the gas-phase reaction WO2F2 → WO2F + F | ωB97M-V//PBE0-D3(BJ) | bond dissociation enthalpy at 298 K: 577.0 kJ/mol | Gibbs energy of reaction at 298 K and 1 bar: 531 kJ/mol | Gibbs energy of reaction at 500 K and 1 bar: 500 kJ/mol | Gibbs energy of reaction at 700 K and 1 bar: 469 kJ/mol
gas-phase reaction Ta(NtBu)(OiPr)3 → Ta(NtBu)(OiPr)2 + OiPr | r²SCAN-D4//PBE0-D3(BJ) (remark: not checked against measurements) | bond dissociation enthalpy at 298 K: 467.3 kJ/mol
gas-phase reaction As(OtBu)3 → As(OtBu)2 + OtBu | ωB97M(2)//PBE0-D3(BJ) (remark: not checked against measurements) | bond dissociation enthalpy at 298 K: 332.4 kJ/mol
the gas-phase reaction NHI2 → NI2 + H | PBE0-D3(BJ) (remark: not checked against measurements) | bond dissociation enthalpy at 298 K: 341.8 kJ/mol | reaction entropy at 298 K and 1 bar: 111 J/(mol K)